At the HSE06 level, Zn3Ga2Se6 [R3] shows a calculated max. energy gap near EF of 2.229 eV and a calculated energy gap between occupied and unoccupied states of 2.229 eV.
According to LDA, a Sn dopant on an Ir site (Sn_Ir) in Ca4IrO6 [R-3c, no. 167] (1 in every 4 substituted) has a total spin moment per cell of 3 μB and a maximum site-projected spin moment of 0.596 μB.
According to HISS, Zr2GaC(11-20) surface [R3m, no. 160] (4.9 Å thick layer) has a DOS near EF (about ±0.2 eV) of 0.459 states/eV per atom.
According to LDA, Si substituting for Te (site 2 of 4) in GeBi4Te7 [P-3m1] (1 in 21) (remark: doubtful: it includes the strain energy of another functional's geometry) has an energy of substitution of 2.12 eV.